DFT results

formula, system, method, remark, attacked-Zr Bader charge [e], Bader charge of the leaving oxygen [e], Bader charge on the Cl atom of the molecule [e], net atomic charge of the transferred H from Bader analysis [e]
ZrO₂ glass, "reaction Zr-O + HCl → Zr-Cl + H-O of one molecule with one Zr-O bond, at one 1.94 Å bond picked for a low transition state and for a low product, with the attacked Zr bonded to 6 O, and the leaving O to 2 Zr at an angle of 150° to the bond, in the product", r2SCAN+rVV10, a learned potential made the glass; other bonds change too; the molecule falls apart with no barrier, 2.64, -1.34, -0.69, 0.62